crystal; symmetry; case; method; remark; result
homogeneous gas reaction in which Ta(CH3)Cl4 and Al(CH3)3 swap ligands to yield Ta(CH3)2Cl3 and Al(CH3)2Cl; -; -; collision-limit rate theory on PW6B95-D3(BJ)//ωB97X-D3(BJ); "not checked against measurements; no saddle was found, and the real rate may be far lower"; "upper bound on log10(k_∞/cm³ molecule⁻¹ s⁻¹) at 100 °C -9.5; upper bound on log10(k_∞/cm³ molecule⁻¹ s⁻¹) at 200 °C -9.5; upper bound on log10(k_∞/cm³ molecule⁻¹ s⁻¹) at 300 °C -9.5; upper bound on log10(k_∞/cm³ molecule⁻¹ s⁻¹) at 400 °C -9.4"
alpha-Al2O3; -; complex of a N dopant on an O site and a C dopant on an O site, charge 0, C1 symmetry, local vibrational mode: the only one; PBEsol at r2SCAN's lattice; its lab check passed, but had no case like this; wave number within the harmonic approximation 955 cm-1
p(2×2)-reconstructed Si(100) (initially bare, buckled dimers) after an uptake of 10.2 Cl atoms nm⁻²; -; one impact of a neutral 15 eV Ar atom, incident along the normal, aimed at a point 0.1 Å from the highest Si atom, on a line that passes 1.85 Å from Cl 1.0 Å above the top and 0.10 Å from Si at the top, slab at 0 K; RPBE on r2SCAN geometries; "not checked against measurements; one trajectory, not a mean"; E(relaxed slab) + E(departed species at rest) − E(initial slab) − E(free projectile) 1.89 eV
amorphous GaZnO_x (Ga/Zn = 2/1); -; O atom (bonded to 3 Ga at 1.84 to 1.96 Å), defect-free, quenched sample 8; LAK on r2SCAN geometries; "such values missed their lab check; a learned potential made the glass"; ¹⁷O quadrupole coupling C_Q (eQV_zz/h) 4.37 MHz
adsorbed AlH(CH3) on Al-terminated Al3Ta(110) carrying 7.2 pre-adsorbed Br per nm²; -; 1.4 nm² cell; rev-vdW-DF2; "the surface itself rearranges; an adsorbed state may be short-lived; the layer has a lower arrangement that the search missed; may include a further rebuilding of the surface"; "sum of net atomic Bader charges over the adsorbate 0.88 e; ΔΦ (after minus before adsorption) -0.39 eV; ω_max of the adsorbate (harmonic) 3047 cm-1"
CH3-precovered Ru(0001) (6.9 CH3 per nm²) with adsorbed NH3; -; 1.02 nm² cell; rev-vdW-DF2; -; "sum of net atomic Bader charges over the adsorbate 0.12 e; ΔΦ (after minus before adsorption) -0.32 eV; ω_max of the adsorbate (harmonic) 3435 cm-1"
YAG (Y3Al5O12); No. 230; Li dopant on an Y site; DFT-r2SCAN; -; "number of unpaired electrons per defect of charge -1 1; number of unpaired electrons per defect of charge -2 0.0"
amorphous form of In2O3; -; "O atom (bonded to 3 In; 3.02 Å from the defect) at interstitial H (charge -1; as a hydroxyl; nearest metals In at 2.7 Å, In at 2.8 Å, In at 2.9 Å, In at 3.2 Å and In at 3.7 Å)"; HSE06 on r2SCAN geometries; "such values missed their lab check; a learned potential made the glass; metals trap two of the electrons, and in HSE06 such forms are almost never as stable as charge +1"; ¹⁷O quadrupole coupling C_Q (eQV_zz/h) 6.58 MHz
two-layer PtSSe on SnS2 heterostructure in the AbC AcB stacking, with Se-Pt-S sequence from the bottom in the top layer; -; sites lettered from the bottom, anions in capitals, strained to a common lattice; HSE06 on r2SCAN+rVV10 geometries; not checked against measurements; theoretical energy gap 1.29 eV
amorphous Zr2Al2O7; -; reaction Zr-O + NH3 → Zr-NH2 + H-O of one molecule with one Zr-O bond, at one 2.17 Å bond picked as typical, with the attacked Zr bonded to 7 O, and the leaving O to 1 Al and 2 Zr at angles of 97° and 107° to the bond; r2SCAN+rVV10; "barely checked against measurements; a learned potential made the glass; other bonds change too; probably about 0.2 eV too low, to judge by coupled cluster on molecules; the search is unsure in glasses with a metal; includes the molecule's move from another atom, where it may react more easily; the attacked bond doesn't fully break"; E_act with respect to the molecule's most favorable state next to the bond 2.11 eV
Si dangling bond back-bonded to two Si and one O near the interface of the HfO2/SiO2/Si(001) stack; -; 0.6 Å into the Si from interface 1, the upper (001) face of Si against SiO2, total charge 0, reaction: Si• + HF → Si-F + H; RPBE; "one path at one site in one model; not checked against measurements"; ΔE of reaction, isolated reactants to isolated products 0.29 eV
amorphous Y2Si2O7 network; -; one H2O molecule, at one cell's bottleneck, in a ring of 4 Y, 3 Si and 7 O atoms, centred 1.3 Å from the nearest atom of the undisturbed glass, closest contact H to O 1.39 Å; transition-state theory on r2SCAN+rVV10; "not checked against measurements; a learned potential made the glass; bonds of the glass change; for the intact gas, which may also react with the glass; one of the path's saddles is unconfirmed, so the barrier may be too low; a lower path may be missing; the top is approximate, as no saddle converged; uncertain by an order of magnitude or more; a real film may be far more permeable"; "log_10 of the 200 °C dilute-gas permeability through that cell, expressed in mol s⁻¹ m⁻¹ Pa⁻¹ -26.4; log_10 of the 400 °C dilute-gas permeability through that cell, expressed in mol s⁻¹ m⁻¹ Pa⁻¹ -23.3; log_10 of the 900 °C dilute-gas permeability through that cell, expressed in mol s⁻¹ m⁻¹ Pa⁻¹ -20.1"
gas-phase ligand metathesis Ni(acac)2 + SiCl4 → Ni(acac)Cl + SiCl3OC(CH3)(CHC(CH3)(O)); -; acac: acetylacetonate; ωB97X-D3(BJ); -; "distance between the newly bonded Ni and Cl atoms in the first product 2.12 Å; Mayer bond order of the first product's new nickel–chlorine bond 1.01; Ni Hirshfeld charge (first product) 0.41 e; length of the new silicon–oxygen bond in the second reaction product 1.72 Å; Mayer bond order of the new Si-O bond in the second product 1.65; Si Hirshfeld charge (product 2) 0.38 e"
an extra S atom in amorphous MoN; -; in one cell, at the highest saddle of the easiest endless path, with nearby atoms N 1.64, Mo 2.30, Mo 2.42, Mo 2.44, Mo 2.71, Mo 2.72 Å away, without zero-point energy; PBEsol on rescaled r2SCAN geometries; "not checked against measurements; a most stable site has a host atom moved to another place, and a lower one may have been missed; an unconverged hop may be higher; for H in metallic glasses such barriers are mostly above the measured ones; a learned potential made the glass"; diffusion activation energy E_D 3.51 eV
wurtzite GaN; -; complex of a Ga vacancy defect and a S dopant on a N site, charge -2, Cs symmetry, atom: the defect's S, with 3 Ga as neighbours; DFT-r2SCAN; -; "on-site force constant along the stiffest axis (all other atoms fixed) 16.2 eV/Å²; on-site IFC (intermediate axis, other atoms fixed) 15.7 eV/Å²; on-site force constant along the softest direction (all other atoms fixed) 10.1 eV/Å²"
galena (PbS); Fm-3m; Nb on Pb's site; r2SCAN+rVV10; -; "distance between Nb and its nearest neighbor S in the +3 charge state 2.49 Å; Nb dopant offset from the lattice site at q = +3 0.00 Å"